Computed values

According to r²SCAN, C54 titanium digermanide has a density of states within about 0.2 eV of the Fermi level of 0.326 states/eV per atom.
According to LDA, a nanosheet of PtSTe (P3m1) (4-layer) has a density of states within about 0.2 eV of the Fermi level of 0.291 states/eV per atom.